Within r2SCAN on r2SCAN+rVV10 geometries, a free-standing HfO2 slab (parent phase: tetragonal P42/nmc, orientation: (001), cation layers: 6) (indexed in a 3.6 × 3.6 × 5.2 Å basis, double-sided H2O adsorption, 1 per side per 25 Å² cell) (remark: not checked against measurements) is found to have an energy of the crystal that it was cut from relative to the bulk monoclinic (P21/c) phase of 147.5 meV per cation.